Calculated properties

[r2SCAN+rVV10] Pmmn Cu3Ge (001) grown on P-6m2 WN (10-12): d_min (film–substrate) = 2.47 Å, contact potential Vc = 0.319 eV
[r2SCAN+rVV10] Fm-3m NdSb (100) grown on F-43m InP (110): d_min (film–substrate) = 2.63 Å, interface dipole Δ = -0.551 eV
[r2SCAN+rVV10] P-3m1 ZrTe2(0001) on I4/mmm Sr4As2O(001): d_min (film–substrate) = 3.34 Å, interface dipole Δ = 1.43 eV
[r2SCAN+rVV10] I41/amd YSi2(001) on I-42m Cu2ZnGeSe4(001): d_min (film–substrate) = 2.32 Å, interface dipole Δ = 0.0120 eV
[r2SCAN+rVV10] Fm-3m Th (111) grown on R-3m Bi2Te2Se (0001): d_min (film–substrate) = 2.99 Å, interface dipole Δ = -0.723 eV
[r2SCAN+rVV10] Im-3m Ta(100) on P63mc GaN(10-10): d_min (film–substrate) = 2.11 Å, interface dipole Δ = -0.108 eV
[r2SCAN+rVV10] I4/mcm Ta5Si3(110) on P3121 AlAsO4(01-12): d_min (film–substrate) = 2.04 Å, interface dipole Δ = -0.414 eV
[r2SCAN+rVV10] P6_3/mmc Dy (10-11) grown on F-43m BN (110): d_min (film–substrate) = 2.31 Å, interface dipole Δ = -1.51 eV
[r2SCAN+rVV10] Cmcm ZrSi2 (001) grown on R-3c LaAlO3 (10-14): d_min (film–substrate) = 1.73 Å, interface dipole Δ = 1.14 eV
[r2SCAN+rVV10] Pm-3m SmRh (110) grown on Fdd2 Ba3P4 (010): d_min (film–substrate) = 2.34 Å, interface dipole Δ = 1.01 eV
[r2SCAN+rVV10] P6_3/mmc Ti2AlN (0001) grown on P4_2/mnm SnO2 (100): d_min (film–substrate) = 1.92 Å, interface dipole Δ = -1.04 eV
[r2SCAN+rVV10] P6_3/mmc AlTi4N3 (0001) grown on F-43m ZnSe (111)A: d_min (film–substrate) = 2.52 Å, interface dipole Δ = 1.39 eV